We ran r2SCAN on heavily Mo-doped In2O3 (Ia-3) with 3.12% substitution on the In sublattice (9.5×10²⁰ cm⁻³) (periodic array of neutral dopants, site beside 6 O, at the undoped r2SCAN lattice, lowest competing form, moved to the site beside 6 O, site symmetry 2) (remark: not checked against measurements) and found that its ΔE relative to the preferred form with site symmetry -3 is 0.03 eV, its mean NN distance d_NN of Mo is 2.067 Å, its shortest Mo nearest-neighbor distance is 2.014 Å, its largest first-shell Mo–neighbor separation is 2.170 Å, its displacement of the Mo atom from its ideal lattice site is 0.03 Å and its total magnetic moment per dopant is 2.05 μB.